[rev-vdW-DF2//r²SCAN+rVV10] CrF3(01-12) at its fivefold site, reaction Cr(hfac)2* + F* → Cr vacancy + CrF(hfac)2(g) at a top Cr atom (originally bonded to 5 F), 1.27 nm² cell (remark: not checked against measurements; a state may be metastable; includes a rearrangement of the surface; its electronic state is in doubt): energy cost of releasing the etch product from the surface into the gas phase = 4.40 eV
[HSE06 on r²SCAN geometries] a-InGaO (In:Ga = 1:1), O atom (bonded to 2 In and 1 Ga; 2.98 Å from the defect) at an O vacancy with one H 3.0 Å away (charge +1; as H on metal; the missing O was bonded to 2 In and 2 Ga; the metals nearest to the vacant site are In at 2.2 Å, Ga at 2.4 Å, Ga at 2.4 Å, In at 2.8 Å and Ga at 3.4 Å) (remark: such values missed their lab check; a learned potential made the glass): C_Q(¹⁷O) = -4.77 MHz
[PBEsol at r²SCAN's lattice] cubic gallium monoarsenide, gallium–sulfur complex (Ga_As–S_As), charge 0, Cs symmetry, atom: the defect's S, with 4 Ga as neighbours: highest local vibrational mode (LVM) frequency with only this atom allowed to move (64-site supercell, single-k-point sampling) = 245 cm-1
[r²SCAN+rVV10] pristine tantalum (110) substrate, C atom (bonded to 3 H and C; one of 2 alike) of intact adsorbed acetylacetone (enol), surface concentration Γ = 0.81 nm⁻²: smallest bonded C–H distance = 1.09 angstrom, length of the longest carbon–hydrogen bond = 1.10 angstrom, d_C-C = 1.50 angstrom, vertical position with respect to the top non-H surface atom prior to adsorption = 3.4 angstrom
[r²SCAN+rVV10 with HSE06 band edges] tetragonal ordered Ga0.5Al0.5Sb (No. 115), substitutional iridium impurity at the aluminum site, chemically ordered alloy (remark: spin-orbit coupling matters here, and is left out; less sure for a partly filled d or f shell; a lower state may be missing): E(0/+) - E_VBM = 0.47 eV, E_CBM - E(0/+) = 0.62 eV, E(-/0) - E_VBM = 0.79 eV, E_CBM - E(-/0) = 0.31 eV
[harmonic transition-state theory on r²SCAN+rVV10//rev-vdW-DF2] HCOOH(a) → COOH(a) + H(a) on the Mo(321) surface with a preadsorbed iodine density of 5.4 atoms/nm², lateral cell area: 1.11 nm² (remark: the same calculation in rev-vdW-DF2 missed its lab check on clean surfaces' barriers; the layer rearranges into a higher form than its reference, and a lower one may exist; any barrier to entering the layer is left out; no saddle, as the path falls straight to the products): log10 of the reactive sticking probability at 300 °C, assuming no blocking by the layer = -0.3
[HISS] baddeleyite (zirconium(IV) oxide), substitutional carbon impurity at the oxygen site, O site surrounded by 3 Zr atoms averaging 2.09 Å away, m_tot(q = +2) = 2 μB, m_tot(q = +1) = 1 μB, q = +2 not in its ground-state configuration (remark: one charge is never the lowest (negative U); such barriers missed their lab check, and real ones can be far lower): classical electron trapping barrier from configuration-coordinate potential energy curves, defect charge +2 before capture = 0.82 eV, Marcus-theory energy barrier to electron capture, initial charge +2 = 0.66 eV
[harmonic transition-state theory on r²SCAN+rVV10//rev-vdW-DF2] reaction Hf(N(CH3)2)(NH3)(Cp)* → Hf(N(CH3)2)(Cp)* + NH3* on Hf/N-terminated HfN(100) (remark: the same calculation in rev-vdW-DF2 missed its lab check on barriers): log10 of the forward rate constant in s⁻¹ at 200 °C = 9.6, log10 of the forward rate constant in s⁻¹ at 300 °C = 10.2, log10 of the forward rate constant in s⁻¹ at 400 °C = 10.7, log10 of the reverse rate coefficient in s⁻¹ per surface site at 300 °C, for unit coverages of the reacting species = 1.5
[HSE06 on r²SCAN geometries] a-InGaO (In:Ga = 1:2), O atom (bonded to 2 In and 1 Ga; 2.57 Å from the defect) at interstitial H (charge +1; as a hydroxyl; nearest metals Ga at 2.3 Å, Ga at 2.7 Å, In at 2.7 Å, Ga at 2.8 Å and Ga at 2.9 Å) (remark: such values missed their lab check; a learned potential made the glass; includes a lasting rearrangement of the glass): C_Q(¹⁷O) = 5.50 MHz
[r²SCAN with semicore states] amorphous In-Ga oxide (In:Ga = 2:1), Ga atom (bonded to 6 O at 1.87 to 2.15 Å), defect-free, quenched sample 4 (remark: such values missed their lab check; a learned potential made the glass): ⁷¹Ga NMR quadrupolar coupling parameter C_Q = -13.8 MHz
[PBEsol on rescaled r²SCAN geometries] orthorhombic Ru2Si (No. 62), free-standing wire, 0.93 nm across and running along [010],, modeled as a periodic Ru14Si7 cell of 21 atoms (remark: not checked against measurements): per-atom excess energy E_exc vs. bulk (0 K) = 1.033 eV per atom, excess energy normalized by the nominal surface area at 0 K = 2.98 J m⁻²
[PBE0-D3(BJ)//ωB97X-D3(BJ)] the reactant complex of the gas-phase ligand exchange Ta(C2H5)(CH3)3Cl + Zn(C2H5)2 → Ta(C2H5)2(CH3)3 + Zn(C2H5)Cl, singlet (remark: not checked against measurements): ΔH(298 K) relative to separated reactants = -19.3 kJ/mol